First-principles data

- reaction Ir(Cp)* → Ir* + (Cp)* on Ir(111): rev-vdW-DF2 (remark: DFT didn't follow the whole path) Ir-C bond length in the transition state (breaking bond) 2.44 Å, abs(ν_imag) at the TS, rigid slab 36 1/cm, net atomic Bader charges summed over the adsorbate in the transition state -0.21 e, ZPE correction to E_a,fwd -0.08 eV